* wurtzite AlN with Zn on 16.7% of the cation sites and Hf on 16.7% of the cation sites, (0001) film at -2% biaxial strain, one quasi-random Al32Zn8Hf8N48 cell, lowest unconstrained path found for polarization reversal in 48 formula units: HSE06 on r2SCAN+rVV10 geometries theoretical band gap (at the transition state) 2.87 eV
* rs-GaN with 4.17 cation% Dy, fully relaxed Ga46Dy2N48 supercell, one special quasi-random structure: LDA (remark: the same calculation in HSE06 missed its lab check; 4f levels left out) theoretical band gap (counting any defect levels) 0.46 eV
* wurtzite ZnO with Ca on 25% of the cation sites, (0001) film at -1% biaxial strain, one quasi-random Zn36Ca12O48 cell, uniform polarization reversal through the layered hexagonal structure: HSE06 on r2SCAN+rVV10 geometries theoretical band gap (at the transition state) 3.15 eV
* polar orthorhombic (Pca21) ZrO2 with Ga on 6.25% of the cation sites and compensating vacancies on 1.56% of the O sites, clamped to the polar phase's (111) plane at +3% biaxial strain, in its own lowest orientation, one quasi-random Zr30Ga2O63 cell: r2SCAN+rVV10 (remark: not checked against measurements; the best-oriented polar phase is strongly distorted) theoretical band gap (counting any defect levels) 3.99 eV
* polar orthorhombic Hf0.5Zr0.5O2 (space group Pca2_1) with 6.25% of the cations replaced by La and 6.25% by Ta, epitaxially strained to the (001) plane of the polar phase at +2% biaxial strain, in its own lowest-energy orientation, single Hf14Zr14La2Ta2O64 SQS: HSE06 on r2SCAN+rVV10 geometries (remark: not checked against measurements) theoretical band gap (counting any defect levels) 5.30 eV
* vacancy-compensated Lu-doped Pca2₁ HfO2, Lu on 6.25% of cation sites and vacancies on 1.56% of O sites, (111) film with ε_xx = ε_yy = -2% in the film plane, one Hf30Lu2O63 SQS supercell, homogeneous reversal via space group Pbcm, O atoms traversing the cation planes: HSE06 on r2SCAN+rVV10 geometries theoretical band gap (at the transition state) 4.49 eV
* vacancy-compensated Tb-doped Pca2₁ Hf0.5Zr0.5O2, Tb on 12.5% of cation sites and vacancies on 3.12% of O sites, fully relaxed Hf14Zr14Tb4O62 supercell, one special quasi-random structure: r2SCAN (remark: not checked against measurements; 4f levels left out) theoretical band gap (counting any defect levels) 4.19 eV
* tetragonal (P42/nmc) ZrO2 with Sr on 6.25% of the cation sites and Ta on 12.5% of the cation sites, stress-free, one quasi-random Zr26Ta4Sr2O64 cell: HSE06 (remark: not checked against measurements; the tetragonal cell is distorted, and is tetragonal only on average) theoretical band gap (counting any defect levels) 5.44 eV
* antipolar orthorhombic (Pbca) Hf0.5Zr0.5O2 with Se on 1.56% of the anion sites, fully relaxed Hf16Zr16O63Se supercell, one special quasi-random structure: r2SCAN (remark: not checked against measurements) theoretical band gap (counting any defect levels) 3.33 eV
* Sr-Ge co-doped wurtzite GaN with 4.17% Sr and 4.17% Ge on the cation sites, no applied stress, one quasirandom Ga44Sr2Ge2N48 supercell, lowest-energy route found for polarity inversion of 48 f.u., path unconstrained: HSE06 on r2SCAN+rVV10 geometries theoretical band gap (at the transition state) 2.57 eV
* layered hexagonal (held flat) GaN with Lu on 33.3% of the cation sites, clamped to the wurtzite phase's (0001) plane at -1% biaxial strain, one quasi-random Ga32Lu16N48 cell: HSE06 on r2SCAN+rVV10 geometries (remark: this method missed its lab check) theoretical band gap (counting any defect levels) 2.83 eV
* Zn-Ge co-doped wurtzite GaN with 25% Zn and 25% Ge on the cation sites, fully relaxed Ga24Zn12Ge12N48 supercell, one special quasi-random structure: HSE06 (remark: this method missed its lab check) theoretical band gap (counting any defect levels) 1.99 eV